Calculated properties

compound	symmetry	system	theory	result
Ga2GeTe4	R3m	(0001) plane strained biaxially by -0.8%	DFT-LDA	energy relative to the unstrained cell 1.023 meV/atom; mean in-plane stress, positive in tension -0.849 GPa
La2LuO6Sc	Pm	+0.5% [001] uniaxial strain	DFT (PBE)	energy relative to the unstrained cell 0.106 meV/atom; uniaxial stress, positive in tension 0.591 GPa
RbMg4ScAs4	P2/m	+1% biaxial strain in the (001) plane	PET-OMat-S (machine-learned potential)	energy relative to the unstrained cell 1.398 meV/atom; mean in-plane stress, positive in tension 0.907 GPa
GeS5Se5Sn4	P3m1	(0001) plane strained biaxially by -3%	PBE+D3(BJ)	energy relative to the unstrained cell 19.36 meV/atom; mean in-plane stress, positive in tension -4.555 GPa
Al3GaO6	R-3	(0001) plane strained biaxially by +1%	DFT (PBEsol)	energy relative to the unstrained cell 2.709 meV/atom; mean in-plane stress, positive in tension 4.894 GPa
silica	C2	+2% (001) biaxial strain, out-of-plane dimension fixed	Tersoff (force field)	energy relative to the unstrained cell 7.678 meV/atom; mean in-plane stress, positive in tension 3.196 GPa
thortveitite-type cadmium pyroarsenate	C2/m	-2.4% [001] uniaxial strain	DFT (PBEsol)	energy relative to the unstrained cell 1.682 meV/atom; uniaxial stress, positive in tension -1.487 GPa
BrClLi2	P3m1	+2% (0001) biaxial strain, out-of-plane dimension fixed	DFT (PBEsol)	energy relative to the unstrained cell 2.745 meV/atom; mean in-plane stress, positive in tension 0.947 GPa